- CoGa3 intermetallic in P42/mnm: BLYP magnetic moment 0.00 μ_B/atom
- CuSO4 in Pnma: r2SCAN+D4 (remark: in its own antiferromagnetic order) magnetic moment 0.00 μ_B/atom
- Ni in Fm-3m: r²SCAN magnetic moment 0.74 μ_B/atom; vs lab value: saturation moment per atom 0.6 μB (bulk)
- Cr2O3 in R-3c: r2SCAN+D4 (remark: in its own antiferromagnetic order) magnetic moment 0.00 μ_B/atom